Simulation summary

compound & symmetry & system & method & result \\
\hline
TiVO₄ & P4̄2₁m & - & GGA-PBEsol & N(E) within ~0.4 eV of E_F 0.393 states/eV per atom; spin polarization ratio near the Fermi energy 83.79 %; largest local spin magnetic moment μ_spin 0.918 Bohr magnetons \\
ordered Hf₀.₅Ti₀.₅N & P4/mmm & uniaxial [110] strain of -0.8% & GGA-PBEsol & strain averaged over the two transverse directions 0.118 % \\